Relaxed structures from a DFT study of a Si vacancy near the interface of HfSiO4 on Si(001)

They can include metastable forms and reference structures, such as a clean host or a free molecule. Learned potentials proposed many of the starting structures, and made any amorphous part.

A periodic cell (H4Hf19O88Si122, charge -1, net moment 1 μB), relaxed in HSE06:
233
Lattice="10.8885 0 0 0 10.8885 0 -1.2979 0.0441 32.6726" pbc="T T T"
O 9.275 1.414 0.146
O 1.236 3.92 0.078
O 3.621 6.802 0.083
Si 0.277 5.197 0.476
Si 4.844 5.755 0.461
Si 5.652 10.23 0.463
Si 8.132 2.48 0.642
Si 7.455 8.639 0.639
Si 10.366 0.333 0.722
Si 2.572 7.902 0.734
Si 2.307 2.866 0.761
Si 9.361 4.157 1.743
Si 6.517 1.215 1.774
Si 6.485 6.852 1.799
Si 3.875 4.127 1.917
Si 3.872 9.504 1.86
Si 9.213 9.55 1.9
Si 1.074 1.394 2.058
Si 1.135 6.701 2.07
Si 7.927 5.47 3.091
Si 5.234 2.664 3.153
Si 10.594 8.153 3.227
Si 2.507 10.864 3.233
Si 7.888 0.007 3.292
Si 10.617 2.827 3.3
Si 5.16 8.128 3.283
Si 2.543 5.407 3.394
Si 6.612 4.059 4.495
Si 3.859 1.356 4.573
Si 9.27 1.398 4.607
Si 9.237 6.791 4.566
Si 1.128 9.496 4.567
Si 6.541 9.505 4.622
Si 1.126 4.075 4.692
Si 3.868 6.8 4.7
Si 5.271 5.4 5.934
Si -0.222 10.892 5.911
Si 2.502 2.679 5.972
Si 7.928 2.746 5.953
Si 10.626 5.466 5.96
Si 7.912 8.144 5.957
Si 2.472 8.172 5.983
Si 5.197 10.887 5.959
Si 1.143 1.32 7.32
Si 6.576 1.364 7.297
Si 3.884 4.058 7.286
Si 9.297 4.084 7.329
Si 1.109 6.808 7.317
Si 6.588 6.769 7.333
Si 3.843 9.532 7.333
Si 9.307 9.521 7.268
Si 2.508 5.428 8.617
Si 7.957 10.88 8.626
Si -0.206 2.707 8.656
Si 5.232 2.717 8.661
Si 7.951 5.431 8.704
Si 5.212 8.144 8.667
Si -0.238 8.175 8.657
Si 2.493 10.872 8.709
Si 9.325 1.329 9.999
Si 3.888 1.365 10.023
Si 1.182 4.07 10
Si 6.585 4.061 10.048
Si 3.847 6.764 10.012
Si 9.322 6.809 10.034
Si 1.127 9.486 10.045
Si 6.612 9.511 9.994
Si -0.174 5.441 11.345
Si 5.264 10.886 11.34
Si 2.561 2.748 11.378
Si 7.972 2.679 11.359
Si 5.213 5.431 11.389
Si 2.482 8.099 11.383
Si 7.951 8.157 11.385
Si -0.225 10.859 11.383
Si 3.9 9.486 12.63
Si 1.201 1.345 12.655
Si 6.633 1.322 12.738
Si 9.343 4.081 12.659
Si 6.559 6.81 12.733
Si 3.912 4.074 12.816
Si 1.146 6.74 12.803
Si 9.288 9.52 12.768
Si -0.162 2.701 13.948
Si 7.942 5.402 14.002
Si 2.626 10.893 13.967
Si 5.299 2.66 14.133
Si -0.261 8.122 14.107
Si 5.24 8.234 14.079
Si 2.55 5.422 14.199
Si 7.875 10.797 14.157
Si 9.334 1.378 15.271
Si 1.224 9.545 15.269
Si 4.303 0.92 15.389
Si 1.183 3.937 15.436
Si 9.154 6.809 15.432
Si 6.663 4.07 15.483
Si 3.918 6.885 15.498
Si 6.31 9.697 15.619
Si -0.049 0.134 16.523
Si -0.442 5.211 16.546
O 3.517 1.707 16.642
Si 5.702 5.89 16.632
Si 8.352 2.926 16.727
Si 2.757 8.554 16.734
Si 7.302 7.667 16.779
Si 2.084 2.376 17.016
O 9.413 4.104 17.179
O 0.991 1.164 17.316
O 3.682 9.67 17.556
H 10.122 10.244 17.57
O 0.27 6.037 17.748
H 5.337 5.501 18.02
O 8.113 2.095 18.099
O 1.954 8.124 18.134
O 7.593 7.656 18.435
O 2.144 3.016 18.504
Hf 0.511 7.229 19.221
Hf 3.149 9.537 19.45
O 9.871 8.653 19.783
O -0.369 0.605 19.874
Hf 8.731 1.832 19.94
O 2.975 0.751 20.023
O 9.661 5.963 20.011
O 4.009 7.89 20.037
Hf 1.347 2.226 20.103
O 1.258 9.402 20.142
O -0.309 3.347 20.186
O 7.529 0.41 20.349
O 4.19 5.216 20.254
Hf 8.186 7.414 20.274
O 1.804 6.395 20.375
O 4.911 2.589 20.48
O 8.157 3.716 20.524
Si -0.233 9.954 20.455
O 5.164 10.706 20.609
Si 9.544 4.491 20.745
Si 3.376 6.562 20.714
Si 4.304 1.156 20.875
Si 4.052 3.858 21.091
O 2.531 3.359 21.214
O 7.546 9.043 21.29
Si 6.615 10.421 21.453
O 7.002 6.307 21.635
O -0.582 10.002 22.037
O 1.285 1.097 22.071
O 9.228 1.759 22.182
O 3.043 9.785 22.23
O 9.852 4.818 22.31
O 3.544 6.712 22.294
O 9.23 7.454 22.382
O 3.878 1.313 22.528
O 4.733 4.087 22.584
O 5.702 9.289 22.642
O 6.834 0.616 22.682
Si 2.55 0.311 22.788
Si 7.91 1.725 23.173
Hf 6.484 5.195 23.239
Si 9.592 6.124 23.234
Hf 7.3 8.067 23.195
Hf -0.284 0.49 23.331
Hf 4.037 8.304 23.316
O 7.072 3.091 23.445
O 5.693 6.982 23.879
O 8.178 5.954 24.056
O 2.006 8.049 24.093
O -0.032 6.237 24.213
O 1.901 0.202 24.26
Hf 4.7 2.841 24.258
O 8.794 1.047 24.402
O 7.813 9.167 24.688
Si 1.257 6.871 24.931
O -0.261 10.106 24.947
O 5.48 1.227 25.027
O 5.584 4.396 25.227
O 3.931 9.224 25.212
O 3.041 3.196 25.263
O 2.356 5.717 25.261
Hf 1.714 9.472 25.765
Hf 8.832 10.342 25.813
Si 2.504 4.413 26.201
O 0.874 7.734 26.242
Si 5.834 1.062 26.58
Si 4.485 9.244 26.731
O 7.391 0.699 26.897
O 1.059 4.223 26.933
O 9.786 1.174 26.995
O 5.585 8.113 27.085
O 5.063 10.679 27.153
O 5.563 2.477 27.273
Hf 5.679 4.41 27.281
O 1.125 10.599 27.29
O 3.558 4.616 27.45
O 8.941 9.204 27.434
O 3.11 9.111 27.552
O 7.605 4.697 27.757
Si 0.151 0.767 27.876
O 1.093 1.999 28.425
Si 5.76 7.634 28.647
Hf 8.35 1.074 28.684
O 5.16 6.124 28.69
Hf 0.576 4.08 28.78
O 9.549 3.199 28.898
Si 8.438 8.888 28.925
Si 8.631 4.584 29
O 7.348 7.676 29.001
O 3.516 0.843 29.073
O -0.941 5.595 29.061
O -0.65 0.314 29.239
O 5.237 3.797 29.549
O 7.789 10.253 29.487
Si 2.284 1.678 29.59
O 1.596 5.696 29.649
O 4.866 8.553 29.601
Hf 3.644 5.026 29.736
Hf 3.322 9.783 29.708
O 7.142 2.077 29.78
O -1.12 8.495 29.838
O 2.382 3.29 29.898
O 1.596 8.76 29.947
O 7.706 4.544 30.339
Si 6.533 3.395 30.447
Hf 0.156 7.001 30.415
O 1.568 0.628 30.603
Hf 0.167 10.072 30.761
O 3.97 5.353 31.607
O 3.86 10.261 31.584
O -0.94 6.063 31.734
H 6.586 8.286 31.942
O 6.124 3.172 31.979
O 0.407 8.389 32.068
O -1.03 10.755 32.087
H 1.707 2.212 32.334

A periodic cell (H8Hf38O176Si245), relaxed in HSE06:
467
Lattice="10.8885 10.8885 0 -10.8885 10.8885 0 -1.2979 0.0441 32.6726" pbc="T T T"
O 1.206 3.934 0.086
O 3.606 6.817 0.087
O 1.204 14.821 0.094
O 3.606 17.703 0.101
O -1.635 12.314 0.154
O 9.261 12.314 0.158
Si 0.255 5.219 0.47
Si 4.829 5.769 0.455
Si -5.252 10.242 0.466
Si 5.636 10.247 0.455
Si 0.253 16.106 0.479
Si 4.833 16.655 0.455
Si -3.454 8.652 0.645
Si 7.435 8.656 0.637
Si -2.78 13.383 0.632
Si 8.123 13.387 0.64
Si 2.557 7.922 0.726
Si -0.535 11.234 0.712
Si 10.357 11.233 0.717
Si 2.558 18.808 0.739
Si 2.283 2.883 0.761
Si 2.284 13.769 0.762
Si -1.549 4.177 1.741
Si -1.559 15.064 1.735
Si -4.428 6.868 1.805
Si 6.46 6.873 1.798
Si -4.391 12.123 1.774
Si 6.501 12.125 1.765
Si 3.851 4.145 1.911
Si -7.034 9.519 1.867
Si 3.854 9.522 1.853
Si -1.695 9.57 1.898
Si 9.192 9.569 1.897
Si 3.855 15.03 1.912
Si 1.051 1.412 2.061
Si 1.116 6.722 2.062
Si 1.051 12.297 2.059
Si 1.115 17.608 2.073
Si -2.986 5.484 3.097
Si -2.991 16.377 3.094
Si -0.317 8.169 3.226
Si -8.407 10.88 3.239
Si 2.486 10.876 3.234
Si -5.684 13.57 3.157
Si 5.212 13.564 3.152
Si -0.321 19.061 3.228
Si -0.299 2.847 3.3
Si -5.751 8.143 3.292
Si 5.134 8.149 3.283
Si -3.022 10.914 3.292
Si 7.864 10.917 3.287
Si -0.301 13.733 3.295
Si 2.517 5.426 3.39
Si 2.521 16.309 3.392
Si -4.311 14.97 4.495
Si 6.584 14.962 4.496
Si -1.677 6.809 4.566
Si -4.373 9.525 4.625
Si 1.101 9.513 4.568
Si 6.511 9.531 4.617
Si -7.066 12.268 4.578
Si -1.648 12.309 4.606
Si 3.835 12.259 4.573
Si 9.236 12.311 4.605
Si -1.685 17.704 4.566
Si 1.093 20.407 4.571
Si 1.096 4.099 4.688
Si 3.837 6.823 4.697
Si 1.098 14.983 4.687
Si 3.838 17.705 4.704
Si -0.25 10.91 5.911
Si 10.627 10.916 5.915
Si -5.655 16.313 5.938
Si 5.241 16.301 5.937
Si 2.46 2.706 5.98
Si -0.293 5.483 5.967
Si -3.002 8.157 5.961
Si 2.442 8.19 5.99
Si 7.875 8.171 5.958
Si -5.727 10.907 5.959
Si 5.169 10.904 5.971
Si 2.475 13.583 5.968
Si -2.995 13.657 5.952
Si 7.895 13.651 5.962
Si -0.296 16.376 5.956
Si 2.436 19.079 5.984
Si -1.626 4.103 7.335
Si -4.33 6.78 7.333
Si 1.078 6.826 7.322
Si -1.607 9.536 7.267
Si 3.809 9.548 7.346
Si -7.084 9.552 7.332
Si -9.797 12.238 7.327
Si 1.113 12.227 7.317
Si -4.351 12.276 7.29
Si 6.546 12.271 7.312
Si -7.048 14.978 7.291
Si -1.629 15.001 7.323
Si 3.852 14.959 7.287
Si -4.342 17.69 7.333
Si 1.068 17.72 7.316
Si -1.626 20.439 7.273
Si 2.467 5.455 8.644
Si -2.975 10.893 8.611
Si -0.242 13.619 8.645
Si 2.466 16.332 8.61
Si -0.26 2.728 8.688
Si -2.972 5.444 8.718
Si -5.713 8.159 8.661
Si -0.265 8.191 8.665
Si 5.173 8.166 8.695
Si -8.442 10.898 8.702
Si 2.456 10.892 8.719
Si 7.919 10.903 8.659
Si -5.698 13.633 8.652
Si 5.199 13.624 8.676
Si -2.979 16.353 8.698
Si -0.287 19.089 8.655
Si 1.135 4.093 10.02
Si -7.089 6.784 9.998
Si -1.602 6.83 10.036
Si -9.82 9.524 10.033
Si -4.315 9.527 9.984
Si 6.562 9.545 10.027
Si -1.615 12.244 9.967
Si -7.045 12.279 10.004
Si 3.844 12.278 10.032
Si -4.357 14.987 10.031
Si 1.13 14.988 9.994
Si -1.623 17.736 10.033
Si -1.625 1.363 10.054
Si -4.343 4.076 10.069
Si 3.8 6.794 10.05
Si 1.092 9.508 10.057
Si -8.468 8.124 11.347
Si -5.673 10.904 11.316
Si -2.967 13.601 11.316
Si -0.233 16.363 11.336
Si -2.994 2.702 11.442
Si -5.722 5.459 11.389
Si -0.22 5.468 11.367
Si 2.448 8.146 11.436
Si -2.974 8.177 11.386
Si -11.145 10.89 11.415
Si -0.295 10.883 11.358
Si 5.211 10.923 11.385
Si -8.362 13.649 11.383
Si 2.509 13.663 11.374
Si -5.722 16.327 11.419
Si -2.986 19.075 11.415
Si -7.043 9.49 12.583
Si 1.112 12.264 12.614
Si -1.619 14.996 12.624
Si -1.582 4.108 12.695
Si -4.357 6.821 12.727
Si 3.853 9.553 12.709
Si -9.687 12.243 12.685
Si -4.292 12.238 12.686
Si 1.108 6.763 12.828
Si -1.636 9.537 12.769
Si -7.012 14.943 12.844
Si 3.846 15.009 12.807
Si -4.376 17.714 12.756
Si 1.084 17.679 12.777
Si -1.64 20.438 12.795
Si 6.513 12.247 12.851
Si -0.237 13.628 13.911
Si -0.162 2.738 13.965
Si -2.994 5.431 14.039
Si -5.722 8.241 14.038
Si -8.303 10.834 13.989
Si 2.467 10.939 13.983
Si -3.004 16.284 14.014
Si -0.3 8.153 14.132
Si 5.181 8.239 14.136
Si -3.058 10.851 14.126
Si -5.592 13.526 14.149
Si -0.299 19.041 14.131
Si 2.512 5.426 14.22
Si 7.871 10.861 14.214
Si 5.176 13.656 14.237
Si 2.478 16.367 14.17
Si -1.604 12.301 15.247
Si -1.553 1.446 15.304
Si -9.705 9.537 15.336
Si 1.166 9.556 15.346
Si -1.824 6.9 15.446
Si -6.6 11.76 15.382
Si 1.056 14.929 15.373
Si -1.774 17.697 15.416
Si 1.148 3.975 15.481
Si -7.034 6.914 15.475
Si 3.876 6.866 15.549
Si -4.693 9.786 15.522
Si 3.681 12.291 15.489
Si -4.256 14.936 15.511
Si -4.266 4.125 15.562
Si 6.526 9.492 15.679
Si -0.133 11.062 16.536
Si -0.478 5.318 16.568
Si -10.966 11.054 16.553
O -7.377 12.553 16.62
Si -0.51 16.143 16.575
Si -5.273 5.956 16.656
Si -5.231 16.735 16.673
Si -2.524 2.992 16.78
Si 2.732 8.541 16.803
Si -8.137 8.557 16.79
Si 4.891 10.804 16.818
Si 1.988 13.336 16.846
Si -2.556 13.812 16.762
Si -3.695 7.754 16.858
Si -3.546 18.428 16.861
Si -8.791 13.262 17.036
O -1.508 4.217 17.217
O -1.523 15.017 17.204
O -9.908 12.077 17.317
O 0.892 12.148 17.274
O 3.822 9.669 17.517
O -7.183 9.649 17.596
H -0.875 10.317 17.583
H -0.823 21.182 17.59
O 0.304 6.201 17.681
O 0.251 16.963 17.733
H -5.656 5.605 18.047
O -2.696 2.105 18.109
O 5.329 11.722 18.112
O -2.769 12.939 18.096
H -5.595 16.357 18.061
O 2.008 18.946 18.174
O 2.035 8.257 18.262
O 2.29 13.881 18.34
O 2.21 2.991 18.518
O -3.355 7.676 18.471
O -3.246 18.464 18.479
Hf 0.528 7.238 19.284
Hf 0.565 18.064 19.28
Hf -7.671 9.466 19.534
O 3.116 11.597 19.615
Si 4.751 11.944 19.6
O -1.028 8.621 19.759
O -0.353 11.415 19.82
O -0.968 19.498 19.797
O -0.333 0.543 19.874
Hf 3.133 9.495 19.851
Hf -2.101 12.661 19.944
Hf -2.11 1.791 19.97
O -1.16 5.938 19.989
O -6.818 7.795 20.05
O -7.86 11.598 20.015
Hf 1.477 13.062 19.988
O -1.143 16.82 20.036
O 4.106 7.824 20.068
Hf -9.487 13.069 20.128
O -0.237 3.318 20.178
O -9.581 9.334 20.158
O 5.046 13.402 20.202
O -0.176 14.201 20.168
O 4.289 16.006 20.246
O 4.256 5.155 20.259
O 1.879 6.359 20.337
Hf -2.712 7.341 20.324
O 1.213 9.297 20.303
O -3.307 11.243 20.346
O 7.449 11.346 20.311
Hf -2.646 18.265 20.345
O 1.884 17.179 20.364
O -2.662 3.69 20.484
Si -0.289 9.914 20.482
O 5.152 10.602 20.484
O -5.918 13.428 20.485
O -2.625 14.571 20.469
Si -0.18 20.791 20.475
O -5.676 10.654 20.596
Si -1.279 4.46 20.73
Si 3.446 6.492 20.725
Si -1.238 15.325 20.738
Si 3.461 17.331 20.726
Si -6.531 11.995 20.875
Si 4.212 14.577 20.994
O 2.674 14.122 21.083
Si -6.776 14.69 21.102
O -8.303 14.207 21.222
O -3.316 8.993 21.296
O 7.567 9.057 21.275
Si 6.575 10.423 21.439
Si -4.231 10.379 21.47
O -3.859 6.259 21.645
O -3.862 17.177 21.655
O 1.342 11.904 21.892
O 3.117 9.818 22.049
O -0.673 9.986 22.045
O -9.556 11.93 22.043
O -1.6 1.676 22.138
O -1.614 12.642 22.136
O -0.521 20.827 22.054
O -7.795 9.725 22.172
O -0.984 4.784 22.293
O -7.285 6.627 22.304
O 3.572 6.677 22.302
O -1.623 7.406 22.342
O -0.998 15.671 22.315
O -1.639 18.313 22.37
O -6.971 12.146 22.518
O 4.881 14.808 22.487
O 5.701 9.298 22.605
O -6.113 14.939 22.593
O -5.149 9.266 22.652
Si 2.619 11.242 22.712
O -4.015 11.507 22.663
O 6.878 11.487 22.671
Si -8.292 11.132 22.755
O 3.792 12.287 22.923
Si -2.924 12.614 23.142
Si -1.261 6.088 23.217
Hf -3.563 8.011 23.212
Si 7.977 12.582 23.153
Si -1.266 16.984 23.233
Hf -3.569 18.971 23.191
Hf -4.369 5.081 23.316
Hf -6.799 8.234 23.323
Hf 4.08 8.279 23.321
Hf -11.115 11.324 23.343
Hf -0.23 11.347 23.307
Hf -4.364 16.054 23.279
O -3.599 3.126 23.402
O -3.731 13.999 23.413
O -5.167 6.96 23.893
O 5.707 7.009 23.879
O 2.047 8.038 24.037
O -2.667 5.944 24.051
O -8.835 8.018 24.079
O 1.805 10.949 24.095
O -2.679 16.838 24.064
O 0.019 6.219 24.17
O -8.955 11.028 24.221
Hf 4.565 13.602 24.195
O 0.001 17.12 24.196
Hf -6.203 13.726 24.281
O -2.035 11.937 24.364
O 8.865 11.901 24.378
O -3.059 9.156 24.676
O 7.837 9.17 24.677
Si 1.3 6.862 24.888
O -0.273 10.083 24.94
Si 1.299 17.733 24.918
O -5.381 12.123 25.011
O 5.634 12.209 25.031
O -0.226 20.959 24.962
O -5.288 4.401 25.172
O 2.398 5.715 25.238
O -6.928 9.204 25.201
O 3.938 9.251 25.179
O -5.287 15.287 25.209
O 2.385 16.57 25.24
O 3.003 14.035 25.327
O -7.859 14.075 25.274
Hf 1.701 9.479 25.718
Hf -9.138 9.442 25.771
Hf 8.863 10.336 25.824
Hf -2.06 10.352 25.796
Si 2.508 4.422 26.201
O 0.906 7.73 26.192
Si 2.509 15.29 26.22
O 0.919 18.592 26.234
Si -5.045 11.961 26.572
Si 5.894 11.996 26.585
Si -6.376 9.242 26.721
Si 4.489 9.294 26.707
O 1.059 4.253 26.922
O -3.488 11.613 26.887
O 7.429 11.569 26.924
O -1.073 1.17 26.98
O -1.095 12.085 26.977
O 1.061 15.153 26.957
O -5.27 8.124 27.085
O 5.596 8.17 27.073
O -5.819 10.689 27.136
O 5.051 10.742 27.098
Hf -5.193 4.433 27.21
O 1.154 10.653 27.218
O -5.344 13.379 27.248
O -9.72 10.613 27.27
O 5.633 13.395 27.312
Hf -5.203 15.311 27.292
O -1.943 9.221 27.421
O -7.326 15.514 27.446
O -1.921 20.071 27.428
O -7.753 9.103 27.542
O 3.119 9.141 27.531
O 3.578 15.512 27.452
O -3.275 4.731 27.733
Si 0.17 11.679 27.842
O -3.281 15.588 27.768
Si -10.705 11.659 27.859
O -9.779 12.902 28.415
O 1.102 12.906 28.419
Si -5.11 7.641 28.648
Si 5.763 7.665 28.628
O -5.711 6.133 28.68
Hf -2.517 11.983 28.67
Hf 8.38 11.984 28.694
O -5.732 17.041 28.662
Hf 0.578 4.094 28.77
Hf 0.583 14.984 28.799
O -1.337 3.216 28.877
Si -2.442 8.908 28.915
O -1.336 14.093 28.91
Si -2.435 19.782 28.922
Si -2.259 4.604 28.979
O -3.525 7.693 29.007
Si -2.253 15.478 29.013
O -3.54 18.583 28.993
O -0.935 5.608 29.057
O -7.365 11.74 29.079
O 3.517 11.741 29.072
O -0.941 16.491 29.079
O -11.507 11.206 29.223
O -0.625 11.201 29.203
O -3.081 10.277 29.479
O 7.821 10.266 29.482
O -5.644 14.714 29.529
O 1.599 5.713 29.641
O -6.007 8.563 29.598
O 4.869 8.572 29.593
Si -8.596 12.583 29.59
Si 2.288 12.583 29.587
O 5.237 14.689 29.57
Hf 3.642 5.052 29.727
Hf -7.552 9.788 29.7
Hf 3.321 9.794 29.691
Hf 3.669 15.922 29.724
O 1.6 16.599 29.662
O -1.113 8.513 29.828
O -3.751 12.978 29.754
O 7.166 12.969 29.802
O -1.109 19.392 29.841
O -9.285 8.783 29.946
O 1.59 8.78 29.932
O -8.497 14.198 29.893
O 2.386 14.192 29.903
O -3.177 4.558 30.322
Si -4.346 3.406 30.443
Hf 0.151 7.016 30.404
Si -4.357 14.29 30.433
O -3.181 15.436 30.35
Hf 0.161 17.9 30.42
O -9.32 11.549 30.614
O 1.565 11.54 30.606
Hf 0.169 10.095 30.749
Hf -10.709 10.093 30.76
O 3.963 5.371 31.605
O -7.038 10.265 31.589
O 3.845 10.268 31.58
O 3.967 16.266 31.608
O -0.948 6.086 31.733
O -0.948 16.977 31.745
H -4.326 8.298 31.949
H 6.566 8.299 31.943
O -4.785 14.058 31.961
O 6.132 14.087 31.98
O 0.403 8.412 32.06
O -11.919 10.775 32.086
O -1.04 10.778 32.077
O 0.409 19.3 32.071
H -9.208 13.115 32.335
H 1.675 13.114 32.332
